Task: estimate the HSE06 result for Ta2FeRuAs2 in Pm.
Answer: calculated direct gap E_g^dir 1.34 eV, calculated band gap with SOC 1.34 eV and calculated lowest direct energy gap with spin–orbit effects 1.34 eV